Calculated properties

Compound; Symmetry; Case; Theory; Remark; Highest Γ-point phonon frequency [cm⁻¹]
montroydite (HgO); Pnma; -2% biaxial strain in the (001) plane; PBEsol+D3(BJ); "doubtful: it relaxed to a cell whose proportions differ from the given one's by over 8%; without LO-TO splitting"; 430